Calculated properties

the gas-phase dissociative ionization e⁻ + RuCpMe(CO) → RuCpMe + CO⁺ + 2 e⁻ was studied in r²SCAN-D4//ωB97X-D3(BJ) (remark: not checked against measurements), where its 0 K thermochemical threshold energy equals 16.13 eV.